{"compound": "AuSnSb", "space_group": "F-43m", "system": "neutral Sn on the Au site, 24-atom supercell, elemental reference states", "method": "r2SCAN+D3(BJ)", "defect formation enthalpy ΔHf [eV]": 1.0}
{"compound": "Mn5Si(10-10)", "space_group": "P-62m", "system": "11.0 Å thick film", "method": "PBEsol+DMFT", "calculated VBM–CBM gap [eV]": 0.0}